Computed values

[r2SCAN+rVV10] a shorted capacitor of tetragonal (P4mm) PbZr0.5Ti0.5O3 (001) between Ag(001) electrodes, 17 cation planes thick, ending in PbO, ordered alloy, fcc Ag strained to fit the film, single domain, planes counted from the interface that the polarization points away from (remark: not checked against measurements; an interface reacted): density of states at the Fermi level in cation plane 13 = 0.00010 per eV per cation, density of states at the Fermi level in cation plane 14 = 0.00087 per eV per cation, density of states at the Fermi level in cation plane 15 = 0.0036 per eV per cation, density of states at the Fermi level in cation plane 16 = 0.021 per eV per cation, density of states at the Fermi level in cation plane 17 = 0.16 per eV per cation
[ωB97X-D3(BJ)] gaseous CrBr4⁻, quartet, anion of: chromium tetrabromide: zero-point energy = 0.094 eV, lowest harmonic wavenumber = 43 cm-1, highest harmonic wavenumber = 342 cm-1
[transition-state theory on HSE06-D3(BJ)//r2SCAN+rVV10] amorphous Si3N4 film surface with NH2 and NH site densities of 4.3 and 4.3 nm⁻², respectively, reaction [CHO2]* + Hf(NMe2)4 → NMe2* + [CHO2]Hf(NMe2)3 (Hf(NMe2)4 = tetrakis(dimethylamido)hafnium) at a full inhibitor layer of HCOOH (bound by HCOOH + NH2* → CHO2* + NH3; 4.3 per nm²), 1.16 nm² supercell, gas pressure 10 Pa (remark: not checked against measurements; an unconfirmed saddle; its edge-sharing tetrahedra may be unusually reactive; one patch of a glass that a learned potential made; other bonds change too; the slab has a lower form; with estimated vibrations): log10 of the rate constant of the reaction from the adsorbed state in s⁻¹ (250 °C) = 3.0
[ωB97M-V/SMD//B3LYP-D4] the aqueous cleavage of the Si-C bond of Si(OH)3-CH3 (a cluster model of a low-k organosilicate) by water (helped by ethylenediamine), 3 further explicit waters, etchant at 1 mol/L, associative path (remark: this method missed its lab check): electronic energy of the reactant complex relative to the separated reactants = -52.5 kJ/mol, electronic energy of the first transition state relative to the separated reactants (Si-O forms and H transfer) = 1.9 kJ/mol, electronic energy of the intermediate relative to the separated reactants (adduct) = -19.1 kJ/mol, electronic energy of the second transition state relative to the separated reactants (Si-C breaks and H transfer) = 85.9 kJ/mol, electronic energy of the product complex relative to the separated reactants = -139.6 kJ/mol
[HSE06 (partly with r2SCAN force constants) + T-matrix and Boltzmann transport] 3C-SiC (space group #216), Cu incorporated on the Si sublattice, neutral defect with 3 unpaired electrons, concentration 1 × 10²⁰ cm⁻³, T = 300 K, RTA (remark: the same calculation in r2SCAN missed its lab check; leaves out scattering by the defect's spin or reorientation; may not be converged in the phonon mesh; from a small supercell, whose images affect the defect strongly): phonon frequency (below which 50% of the heat is carried) = 2.2 THz, phonon mean free path (below which 50% of the heat is carried) = 2300 nm
[ωB97M-V/SMD//B3LYP-D4 with no outer waters] reaction of [Ge(C2H3O2)(OH)3(H2O)] with C2H4O2 in water to give [Ge(C2H3O2)(C2H4O2)(OH)3] and H2O, ligand, in any protonation state: acetate (remark: not checked against measurements, and ωB97M-V/SMD's mean absolute error on binding constants is 8.1 log units): log10 of the equilibrium constant at 25 °C = -0.1, standard Gibbs energy of reaction at 25 °C = 0.6 kJ/mol
[HSE06 + Boltzmann transport with a constant mean free path] LuGe2 (space group Cmcm), r2SCAN structure, axes c < a < b (remark: the same calculation in r2SCAN missed its lab check; so anisotropic that a polycrystal's value can lie far from the mean): ordinary weak-field Hall coefficient at 295 K (negative if electron-like) (field along a) = 2.45 ×10⁻¹⁰ m³/C, ordinary weak-field Hall coefficient at 295 K (negative if electron-like) (field along b) = 1.14 ×10⁻¹⁰ m³/C, ordinary weak-field Hall coefficient at 295 K (negative if electron-like) (field along c) = 5.12 ×10⁻¹⁰ m³/C, ordinary weak-field Hall coefficient at 295 K (negative if electron-like) (averaged over directions) = 2.90 ×10⁻¹⁰ m³/C
[r2SCAN] low-density amorphous structure of InGaZnO4 at 5.24 grams per cubic centimetre, O atom (bonded to 1 In and 2 Ga; to 2 In and 2 Ga without the defect; 3.88 Å from the defect) at interstitial H (charge -1; as a hydroxyl; nearest metals In at 2.5 Å, In at 2.7 Å, Zn at 2.8 Å, In at 2.8 Å and In at 3.1 Å) (remark: not checked against measurements; a learned potential made the glass; metals trap two of the electrons, and in HSE06 such forms are almost never as stable as charge +1; includes a lasting rearrangement of the glass; without the cell's charged background, about 0.2 eV higher per unit of positive charge; with the core hole its sign may differ): initial-state O 1s binding-energy shift (relative to its element's mean in the defect-free film) = -0.39 eV, initial-state O 1s binding-energy shift (relative to the same atom without the defect) = -0.86 eV
[RPBE] rhombohedral aluminum oxide Al2O3 (space group #167), corundum lattice, stretched along [10-1-1] with full lateral and shear relaxation: true tensile stress (at 1% tensile strain) = 3.04 GPa, true tensile stress (at 2.5% tensile strain) = 7.04 GPa, true tensile stress (at 5% tensile strain) = 12.1 GPa, true tensile stress (at 7.5% tensile strain) = 15.0 GPa, true tensile stress (at 8.8% tensile strain) = 15.4 GPa, true tensile stress (at 9.4% tensile strain) = 15.4 GPa
[DD-RSH-CAM] alpha-Ga2O3 (space group R-3c), Fe on Ga's site: distance from the Fe atom to its nearest neighbour, O (charge 0) = 1.94 Å, displacement of the Fe atom from the lattice site (charge 0) = 0.02 Å, distance from the Fe atom to its nearest neighbour, O (charge -1) = 2.00 Å, displacement of the Fe atom from the lattice site (charge -1) = 0.06 Å
[binary-encounter-Bethe (BEB) theory on Hartree-Fock orbitals with an ωB97M-V threshold] gaseous ZnMePh, name: methyl(phenyl)zinc (remark: not checked against measurements): peak total electron-impact ionization cross section = 18.4 Å², electron energy at the peak of the ionization cross section = 74 eV
[r2SCAN with HSE06 band edges] hexagonal GaN, Ni incorporated on the Ga sublattice (remark: this method missed its lab check on levels): zero phonon line (hole capture at charge -1) = 2.12 eV, relaxation energy (hole capture at charge -1) = 0.39 eV, mean phonon energy (hole capture at charge -1) = 68 meV, lower bound on the Huang Rhys factor (hole capture at charge -1) = 5.8, classical barrier to nonradiative capture (hole capture at charge -1) = 1.88 eV, emission width at 300 K (hole capture at charge -1) = 0.42 eV
[harmonic transition-state theory on optB88-vdW//rev-vdW-DF2] CNH* → NH* + C* on Si-terminated TaSi2(10-12) (remark: the same calculation in rev-vdW-DF2 missed its lab check on barriers; the surface itself rearranges; the barrier may be far too high, as the path may not begin at the reactant's lowest pose): log10 of the backward rate constant in s⁻¹ (300 °C, per site at unit coverages) = -2.0
[r2SCAN+rVV10] Si(100)-(2×1), with one Cl on each dimer atom, etch step (*Ge)2SiCl2 + Cl2(g) → (*Ge)SiCl3 + *GeCl (Cl2 breaking the Si-Ge back bond; once the site has reacted with 1 Cl2; Ge in place of two of the site's Si neighbours), 1.18 nm² cell (remark: includes the strain of a crowded layer): Si-Cl distance at the transition state (a bond that the reaction forms) = 4.57 Å, Ge-Cl distance at the transition state (a bond that the reaction forms) = 3.11 Å, Cl-Cl distance at the transition state (a bond that the reaction breaks) = 2.03 Å, Si-Ge distance at the transition state (a bond that the reaction breaks) = 2.58 Å, lower bound on the transition state's imaginary frequency = 38 cm-1
[PBEsol] H/Ge(001)-(2×1) (fully covered apart from the reacting sites), band of the umbrella of GeH3 bonded to Ge (one mode per cell) at the reacting site before the step GeH3* → GeH* + H2(g) (at the two atoms of one dimer (Ge-GeH3 and Ge-H)), cell area 2.6 nm²: harmonic wavenumber = 728 cm-1
[PBEsol ΔSCF on r2SCAN+rVV10 geometries] Ir(111), with a quarter layer of O in fcc hollows (2×2), C atom (bonded to O and 2 C) of intact adsorbed acetylacetone (enol), coverage 0.98 per nm² (remark: not checked against measurements; a bond of the surface opens): core-level C 1s binding-energy shift (relative to C bonded to O and 2 C in gaseous Hacac, 1.25, 1.43 and 1.50 Å from its heavy neighbours, after adding the adsorbate-free surface's work function) = -1.39 eV